ωB97X-D3(BJ) gives the gas-phase insertion Al(CH3CH(CH3)O)(CH3)2 + SiH2 → Al(CH3CH(CH3)O)(SiH2CH3)(CH3) a reacting Al-C bond length in reactant 1 of 1.95 Å, a Mayer bond order of the reacting Al-C bond in the first reactant of 1.08 and a Hirshfeld charge q_Al in reactant 1 of 0.61 e. ωB97X-D3(BJ) gives a ligand-exchange intermediate for Rh(CH₂CHCH₂)(CO)₂(g) + Al(CH₃)₃(g) → Rh(CH₃)(CO)₂(g) + Al(CH₂CHCH₂)(CH₃)₂(g) (singlet, with both the old and the new bonds) an Al–C separation for the bond created by the reaction of 2.07 Å and a MBO(Al–C) for the bond formed during the reaction of 0.84. ωB97X-D3(BJ) gives gaseous AlMe(acac)⁺ (singlet, cation of: (acetylacetonato)(methyl)aluminium) an aluminum–carbon distance (centre to ligand) of 1.901 Å, an aluminum–oxygen distance (centre to ligand) of 1.747 Å, a C–Al–O angle of 130 deg and an O–Al–O interatomic angle of 100 deg. ωB97X-D3(BJ) predicts that the gas-phase reaction Al(CH3)3 + SiH(OSiH3)3 → Al(Si(OSiH3)3)(CH3)2 + CH4 (second reactant: a molecular model of a hydride; surface modeled: silica) has a reacting Al-C bond length in reactant 1 of 1.96 Å, a Mayer bond order of the reacting Al-C bond in the first reactant of 1.05, a Hirshfeld charge q_Al in reactant 1 of 0.59 e, a second reactant's reacting H–Si bond length of 1.47 Å and a BO_Mayer(H–Si) of the reacting bond in reactant 2 of 0.97.